DFT results

LAK on r²SCAN geometries gives an O atom (neighbours Ga at 1.83 Å (which has 3 O), Zn at 1.95 Å (4 O), Zn at 1.99 Å (4 O); 2.48 Å from the defect) at an O vacancy holding one H (charge 0; as H on metal; the missing O was bonded to 1 Ga and 2 Zn; nearest metals Zn at 1.8 Å, Zn at 2.1 Å, Zn at 2.7 Å, Ga at 2.7 Å and Zn at 2.8 Å) in amorphous Ga-Zn oxide (Ga:Zn = 1:5) (remark: a learned potential made the glass; this form is never the stable one in HSE06) a N_s↑ − N_s↓ in the atom's PAW sphere of 0.010 electrons and an on-site p spin magnetisation within the PAW radius of 0.120 electrons. r²SCAN+rVV10 gives the removal of one surface atom as Ti(g) on rearranged form of bare C54-TiSi₂(001), after adsorbing 5.1 O per nm² (A = 1.57 nm² per surface cell) (remark: not checked against measurements; a rebuilt layer, which a real surface needn't reach; an upper bound) an energy required for removal at the least strongly held site found, any ligands being taken from the surface of 6.78 eV. HSE06 gives the Arᵢ defect in fluorite calcium difluoride a shortest Ar–F bond length, q = 0 of 2.51 Å. rev-vdW-DF2//r²SCAN+rVV10 predicts that the reaction Hf* + 4 F* + 3 HCl(g) → Hf vacancy + HfFCl3(g) + 3 HF(g) at a top Hf atom (originally bonded to 6 F; already out on the surface, 6.3 Å from its lattice site) on fluorinated m-HfO₂(1̄11) with 18.3 F/nm² (for a reconstructed variant of the surface, lateral cell area 1.31 nm²) (remark: r2SCAN+rVV10 missed its lab check on which materials etch; the surface has many rebuilt forms, and lower ones may exist; the surface is metastable, as it has a lower form) has an overall energy of reaction per atom etched of 2.64 eV. RPBE//r²SCAN+rVV10 predicts that the reaction Si* + 2 In(CH3)3(g) → [2 In in Si's place, with 2 CH3 adsorbed]* + Si(CH3)4(g) at a top Si atom (originally bonded to 4 O) on a-SiO₂ with free OH at 1.4 per nm² (A = 1.45 nm² per surface cell) (remark: not checked against measurements; a state may be metastable; another Si also takes a fifth neighbour, which the equation doesn't show; one patch of a glass that a learned potential made; the site is in a strained three-membered ring; the surface is metastable, as it has a lower form) has a reaction energy of the conversion of -0.53 eV. DD-PBE0 on HSE06 geometries gives C on N's site next to N on O's site in Si2N2O (Cmc21) (charge -1, spin 1/2, about C1 symmetry, nucleus: Si with 3 N at 1.62 to 1.76 Å and 1 C at 1.82 Å, 1.82 Å from the atom with the most spin) (remark: the isotropic part lacks core polarization) a ²⁹Si Fermi contact term of 27.8 MHz and an axial spin-dipolar term b of the ²⁹Si A-tensor (A∥ = a_iso + 2b) of 0.70 MHz. PW6B95-D3(BJ)//ωB97X-D3(BJ) predicts that the gas-phase protonolysis NiCl₂ + CH₃CH(CH₃)OH → Ni(CH₃CH(CH₃)O)Cl + HCl (remark: the same calculation in ωB97M-V missed its lab check on transition metals' reaction enthalpies) has a reaction enthalpy ΔH_r (298 K) of 49.6 kJ/mol. HSE06 gives oxygen interstitial close to the amorphous HfO₂/amorphous In₂O₃ interface (a-In₂O₃ side, 5.0 Å from interface 2, nearest neighbors 2 In and 1 O (q = +2), 3 In (q = -2)) (remark: one site in one model; the glass itself may hold the carrier; includes a wider rearrangement of the stack; the defect moves or rebonds away from this site; not converged with the cell's size; its depth differs with its charge; this method missed its lab check) a (+2/0) charge transition level above the VBM of amorphous In₂O₃ of 1.40 eV, a (+2/0) charge transition level below the CBM of amorphous In₂O₃ of 0.64 eV, a (+2/0) charge transition level above the VBM of amorphous HfO₂ of 1.48 eV and a (+2/0) charge transition level below the CBM of amorphous HfO₂ of 4.08 eV. ωB97M-V//ωB97X-D3(BJ) predicts that the reaction of Al(CH₃O)F₂ with CH₃OH to form Al(CH₃O)₂F and HF in the gas phase has a reaction enthalpy ΔH_r (298 K) of 44.5 kJ/mol, a molar Gibbs energy change on reaction at 100 °C and a pressure of 1 bar of 51.5 kJ/mol, a molar Gibbs energy change on reaction at 200 °C and a pressure of 1 bar of 53.8 kJ/mol, a molar Gibbs energy change on reaction at 300 °C and a pressure of 1 bar of 56.1 kJ/mol and a molar Gibbs energy change on reaction at 400 °C and a pressure of 1 bar of 58.4 kJ/mol. r2SCAN gives Sn-doped InGaZnO₄ (R3m, 6.25% of Zn sites, 7.7×10²⁰ cm⁻³) (Ga/Zn layer-ordered crystal, periodic neutral dopants, pristine r2SCAN cell, no SOC) (remark: not checked against measurements) a rigid-band Fermi level above the CBM of the pristine host at the same electron density of 1.415 eV and a rigid-band density of states at the Fermi level of the undoped host at the same electron concentration of 2.2e+21 per eV per cm³. r2SCAN predicts that Nb on Mo's site next to a vacancy of S in 2H-MoS2 (P63/mmc) (2H polytype, at the measured lattice, charge -1, atom: S with 2 Mo at 2.37 Å and 1 Nb at 2.41 Å, 2.4 Å from the defect) (remark: the vacancy's electrons may be shared out unevenly) has a QTAIM atomic charge of S in the ground state of -0.74 e and a Bader charge difference Δq of S (defective minus pristine crystal) of -0.12 e. r²SCAN molecular dynamics gives one impact of a neutral 75 eV Ar atom on clean Si(100)-p(2×2) with buckled dimers (projectile launched perpendicular to the surface, aimed to miss top-layer silicon by 1.79 Å and silicon 1.4 Å deep by 0.84 Å, 0 K substrate, depths taken from the highest host atom, negative above it) (remark: one trajectory, not a mean) a nearest-neighbor distance d_NN of the projectile at 21.9 fs of 1.41 Å, a nearest-neighbor distance d_NN of the projectile at 22.8 fs of 1.40 Å, a nearest-neighbor distance d_NN of the projectile at 67.4 fs of 2.13 Å, a nearest-neighbor distance d_NN of the projectile at 218.9 fs of 2.84 Å, a nearest-neighbor distance d_NN of the projectile at 389.9 fs of 3.07 Å and a nearest-neighbor distance d_NN of the projectile at 503.9 fs of 4.04 Å.